Calculated properties

ωB97X-D3(BJ) gives an intermediate of the gas-phase reaction Al(CH3CH(CH3)O)(CH3)2 + Si(OH)3(Si(OH)3) → Al(CH3CH(CH3)O)(Si(OH)3)(CH3) + Si(OH)3(CH3) (singlet, whose only reacting bonds are the old Si-Si and the new Si-C; second reactant: a molecular model of an oxygen vacancy, which is an Si-Si bond; surface modeled: silica) a r(Al–C) of the scissile bond of 3.94 Å, a Mayer bond order for the aluminum–carbon bond that undergoes cleavage in the reaction of 0.00, an internuclear distance R(Si-Si) of the bond that undergoes scission of 2.38 Å, a Mayer bond order of the silicon–silicon bond that breaks during the reaction of 0.93, a r_Al–Si (bond formed during the reaction) of 4.66 Å and a Mayer bond order of the Al–Si bond formed in the reaction of 0.00.
ωB97X-D3(BJ) predicts that the gas-phase redistribution reaction Al(CH3)F2 + Al(CH3)3 → 2 Al(CH3)2F has a product Al-C bond length (bond formed by the reaction) of 1.94 Å, a Mayer's bond order for the new aluminum-carbon bond in the reaction product of 1.09, a product Al-F bond length (bond formed by the reaction) of 1.67 Å, a Mayer's bond order for the new aluminum-fluorine bond in the reaction product of 1.06 and a partial charge on the product's aluminum atom (Hirshfeld scheme) of 0.65 e.
ωB97X-D3(BJ) predicts that the transition state of the gas-phase ligand exchange Al(CH3CH(CH3)O)(CH3)2 + GeH4 → AlH(CH3CH(CH3)O)(CH3) + GeH3CH3 (reaction path with spin multiplicity 1) has a r_Al–C (breaking bond) of 2.09 Å, an Al-C Mayer bond order (breaking bond) of 0.66, a r_Ge–H (breaking bond) of 1.81 Å, a Ge-H Mayer bond order (breaking bond) of 0.39, a length of the forming Al–H bond of 1.67 Å and a Mayer bond index for the forming Al-H bond of 0.49.